crystal; symmetry; system; theory; remark; surface energy per unit area [J m⁻²]
CdAuPt2(10-11); R-3m; -; DFT (PBE); -; 0.77
BiAuRa(110); I41md; -; r2SCAN+rVV10; -; 0.54
ScGe(001); Cmcm; -; DFT (r2SCAN); -; 1.26
LaBaLi2Ge3(021); Cmcm; -; DFT (PBE); perhaps lowered by a distortion; 0.72
La2Ir3Ge; R-3m; (0001) surface, another cut; DFT (r2SCAN); -; 1.16
PdAgAu; Imm2; (001) surface; DFT (r2SCAN); -; 1.27
CsNi2Sb2; I4/mmm; (103) surface, no spin; DFT (r2SCAN); perhaps lowered by a distortion; 0.36
MgPtAu; Pnma; (100) surface; DFT (r2SCAN); -; 1.30
B19 CdAu(100); Pmma; -; DFT (r2SCAN); -; 0.79
ZrGa2; Cmcm; (010) surface; DFT (r2SCAN); -; 1.16
InMgY(11-21); P-62m; -; DFT (PBE); -; 0.99
ordered Zr0.5Ti0.5O(0001); P-6; -; DFT (r2SCAN); -; 2.22